According to HSE12, a neutral vacancy on the copper sublattice in NiCuSn2 in Pmma (32 atoms/cell) has a mean density of states in a window of roughly ±0.4 eV centred on E_F of 0.340 states/eV per atom.